Computed values

Task: estimate the rev-vdW-DF2 result for the reaction Ti(CH3CH(CH3)O)2N* → Ti(CH3CH(CH3)O)N* + CH3CH(CH3)O* on N/Ti-terminated TiN(100) (remark: this method puts whole depositions too far uphill).
Answer: reaction energy (each species adsorbed separately) 1.47 eV

Q: What does HSE06-D3(BJ)//r²SCAN+rVV10 give for the ligand transfer F* + SiCl4 → Cl* + SiFCl3, which hands Cl to a top Ga atom (originally bonded to 5 F; already with 2 Cl in place of as many F) on GaF3(01-12) slab at its fivefold-coordinated site (2.01 nm² cell) (remark: not checked against measurements; other bonds change too)?
A: The reaction energy (from the separated reactants to the adsorbed products, before desorption) is -0.90 eV.

Q: What does rev-vdW-DF2 give for O3(ads) → O2(ads) + O(ads) on Ru(10-15) with 2.2 nm⁻² of preadsorbed trimethylenemethane (1.35 nm² cell, tmm: trimethylenemethane) (remark: not checked against measurements; an adsorbed state may be short-lived; it may split as it lands; the layer rearranges into a lower form than its reference; the layer has a lower arrangement that the search missed; the search may have missed a lower arrangement of the layer)?
A: The reaction energy (each species adsorbed separately) is -3.34 eV.

Task: estimate the rev-vdW-DF2 result for the dissociation of adsorbed Pt(cod) into adsorbed Pt and adsorbed cod on platinum(111) (cod: 1,5-cyclooctadiene) (remark: this method puts whole depositions too far uphill).
Answer: reaction energy (each species adsorbed separately) 1.13 eV

Q: What does optB88-vdW//rev-vdW-DF2 give for CH3CH2OH* dissociation to CH2CH2OH* + H* on Cl/Mo(110) with 8.9 Cl atoms/nm² (1.12 nm² cell) (remark: not checked against measurements; the layer rearranges into a higher form than its reference, and a lower one may exist)?
A: The reaction energy (each species adsorbed separately) is 1.12 eV.

Q: What does r²SCAN+rVV10 give for the etch step (*Si)2(*SiCl)SiCl → the surface without it + SiCl2(g) (SiCl2 leaving, with its neighbour's Cl; doped with As; As in place of a subsurface Si, two bonds from the site) on (2×1)-reconstructed Si(100) surface with each dimer atom capped by a single Cl (1.18 nm² cell) (remark: this method missed its lab check on desorption; a state is metallic, and so sensitive to the k-mesh; for the first to leave a perfect terrace; for very heavy doping, and the dopant's effect is uncertain by about 0.1 eV)?
A: The reaction energy (to the separated products) is 4.97 eV.

Q: What does optB88-vdW//rev-vdW-DF2 give for the reaction Ta((CH3)3CN)(HN(CH3)2)N* → Ta((CH3)3CN)N* + HN(CH3)2* on N-terminated ε-TaN(10-11) (remark: this method puts whole depositions too far uphill)?
A: The reaction energy (each species adsorbed separately) is 0.00 eV.

Q: What does r²SCAN+rVV10//rev-vdW-DF2 give for CCHCHCHCCHCHC* → CHCHCHC* + CCHCHC* on Rh(111) precovered with 6.0 O atoms/nm² (1.01 nm² cell) (remark: not checked against measurements; the layer rearranges into a higher form than its reference, and a lower one may exist; the slab's lower magnetic state isn't used)?
A: The reaction energy (each species adsorbed separately) is 0.36 eV.

Q: What does RPBE//rev-vdW-DF2 give for the reaction Hf(CH3O)(MeCp)2(CH3)* → Hf(CH3O)(MeCp)2(CH2)* + H* on Si-terminated HfSi(210) (axes b < c < a) (remark: this method puts whole depositions too far uphill)?
A: The reaction energy (each species adsorbed separately) is -0.04 eV.

Q: What does RPBE//rev-vdW-DF2 give for the reaction SiBr2Cl2* → SiBr2Cl* + Cl* on Si-terminated ZrSi2(021) (axes c < a < b) (remark: not checked against measurements)?
A: The reaction energy (each species adsorbed separately) is -1.22 eV.

Task: estimate the RPBE//rev-vdW-DF2 result for the reaction AlH2(hfac)* → AlH2* + hfac* on Al/Cu-terminated θ-CuAl2(101) (hfac: hexafluoroacetylacetonate) (remark: this method puts whole depositions too far uphill; the surface itself rearranges).
Answer: reaction energy (each species adsorbed separately) 0.95 eV

Task: estimate the RPBE//rev-vdW-DF2 result for the surface reaction CH2C(O)CCHC_ads → CHC(O)CCHC_ads + H_ads on single-crystal Ir(100) (remark: not checked against measurements).
Answer: reaction energy (each species adsorbed separately) -0.49 eV